Calculated properties

Zn3Mg2SSe4 (P1, triclinic) by AK13 → computed band gap 3.71 eV
Ga4Pd8Y (C2/m, monoclinic), Sn_Ga, 1-in-8 replacement by r²SCAN → density of states within about 0.4 eV of the Fermi level 0.396 states/eV per atom
CuRbH2 (Fd-3m, cubic) by HSE06 → computed band gap 3.61 eV
TaTi2Sc3N6 (C2/m, monoclinic), Sc_Ti[0], pure-element reservoirs, 36-atom supercell by MACE-MPA-0 (machine-learned potential) → formation energy -0.49 eV
HgIr2O6 (P-31m, trigonal) by r²SCAN → lattice constant a 5.288 Å, lattice constant c 4.723 Å
Na2CN2 (disodium cyanamide) (C2/m, monoclinic), (010) facet, 4.9 Å thick film by HSE06 → ionization energy 4.99 eV
Ga2Ni5Fe (I4/mmm, tetragonal), (100) facet, 3.7 Å thick film by r²SCAN → surface energy 1.81 J/m2
W3Pt11 (Pm), neutral W vacancy (site 2 of 2), 28-atom cell, Pt-rich by r²SCAN → formation energy 0.89 eV